DFT results

Within PBE, WMo3Te8 [Pmm2] (+2% biaxial (010) strain at constant perpendicular cell length) is found to have a calculated lowest direct bandgap of 0.849 eV. GaSb [P4/mmm] was studied in PET-MAD-S 1.6 (machine-learned potential), where its V/N equals 24.0 Å3/atom.